Computed values

bare copper(111), reaction [C4H8S]H* + RuO4 → [C4H8S]ORuO2(OH)* at a full inhibitor layer of butanethiol (bound by BuSH → C4H9S* + ½ H2; 6.1 per nm²), simulation cell cross-section 1.48 nm² | r2SCAN+rVV10 (remark: an unconfirmed saddle) | H–O distance of the forming or breaking bond in the activated complex: 1.10 Å | C–O distance of the forming or breaking bond in the activated complex: 2.26 Å | C–H distance of the forming or breaking bond in the activated complex: 1.49 Å
amorphous SiO2 with 4.1 OH/nm², reaction O-H* + RuO4 → O-RuO3(OH)* at a full inhibitor layer of octylphosphonic acid (bound by OctPO3H2 + OH* → PC8H18O3* + H2O; 4.1 per nm²), less one molecule per cell,, simulation cell cross-section 1.45 nm² | r2SCAN+rVV10 (remark: an unconfirmed saddle; one patch of a glass that a learned potential made; the reference layer relaxed to a lower form; the slab has a lower form) | transition-state H-O distance of the reacting pairs, shorter of the two: 1.09 Å | d_long(H-O) of the reacting pairs at the TS: 1.37 Å | Ru–O distance of the forming or breaking bond in the activated complex: 2.24 Å